DFT results

Formula, System, Theory, Remark, Ionization potential (IP) [eV]
SnPt2S2Te3Se, "atomically thin sheet, +2.4% uniaxial strain along the shortest lattice vector, other dimensions fixed", r2SCAN+rVV10, doubtful, 5.60